Ta3Ru [Pm-3n] by r²SCAN -> colour CIELAB (L*) 84, colour CIELAB (a*) 0.00, colour CIELAB (b*) -2, colour CIELAB (C*) 2
Rb$_2$NaVSe$_4$ [Fddd] by HSE -> computed band gap 2.21 eV
SrCr$_3$(P$_2$O$_7$)$_2$ [P2$_1$/c] by r2SCAN+U -> computed least direct gap 1.93 eV
La$_2$CuSn$_2$ [C2/m] by r²SCAN -> computed band gap 0.00 eV
Na$_3$Y$_3$PdO$_8$ [R$\bar{3}$m] by r²SCAN -> electrons per atom (filled shells, Y 4d) 1.2, band centre from the valence band top (filled shells, Y 4d) -2.45 eV, electrons per atom (filled shells, Pd 4d) 8.0, band centre from the valence band top (filled shells, Pd 4d) -3.21 eV, electrons per atom (filled shells, O 2p) 5.0, band centre from the valence band top (filled shells, O 2p) -1.88 eV
Sr3In2P4 [Pnnm] by r2SCAN+rVV10 -> electron effective mass 0.22 m_e
Ag$_2$Sn [I4/mmm] by r²SCAN -> states at the Fermi level per eV per atom of its element (Ag 4d) 0.054, states at the Fermi level per eV per atom of its element (Sn 5s) 0.073, states at the Fermi level per eV per atom of its element (Sn 5p) 0.52
Sr$_2$IrC [I$\bar{4}$2d] by r²SCAN -> electrons per atom (filled shells, Ir 5d) 8.0, band centre from the Fermi level (filled shells, Ir 5d) -2.69 eV, electrons per atom (filled shells, C 2p) 3.6, band centre from the Fermi level (filled shells, C 2p) -3.30 eV
La$_2$PdAl$_2$ [C2/m] by r²SCAN -> computed band gap 0.00 eV
Rb$_2$MgPu$_2$S$_6$ [C2/m] by r2SCAN+rVV10 -> effective density of valence states at 300 K 9.3e+19 per cm³, distance to the next valence band of its spin 0.24 eV, distance to the valence top of the other spin 0.83 eV
Ce$_5$Th$_3$N$_8$ [R$\bar{3}$m] by r²SCAN -> electrons per atom (filled shells, Th 5f) 0.6, band centre from the Fermi level (filled shells, Th 5f) -2.57 eV, electrons per atom (filled shells, N 2p) 3.9, band centre from the Fermi level (filled shells, N 2p) -3.16 eV
K$_4$MnMo$_3$O$_{12}$ [P$\bar{1}$] by r2SCAN+U -> electron mass (along a) 3.7 m_e
MgFeRhPt [F-43m] by r²SCAN -> states at Fermi level with spin-orbit coupling 0.66 per eV per atom, cohesive energy with spin-orbit coupling 4.66 eV/atom
Pd$_6$Pt$_2$Sn [C2/m] by r²SCAN -> unscreened plasma energy of free electrons 4.90 eV, least unscreened plasma energy over polarisations 4.25 eV, plasmonic quality −ε1/ε2 at 633 nm 0.65, sunlight absorbed by an opaque piece 30 %, daylight through a 10 nm film 23 %, width of hyperbolic range 0.00 eV
Cs$_2$TiH$_4$F$_{10}$ [P2$_1$/c] by r²SCAN -> computed least direct gap 5.46 eV
LaIr$_2$SnSb [P4/nmm] by r²SCAN -> plasma frequency 3.59 eV, rms Fermi velocity 4.68 ×10⁵ m/s, resistivity times mean free path 19.0 ×10⁻¹⁶ Ω m², lowest plasma frequency 2.52 eV, highest plasma frequency 4.01 eV, resistivity times mean free path along best axis 15.3 ×10⁻¹⁶ Ω m²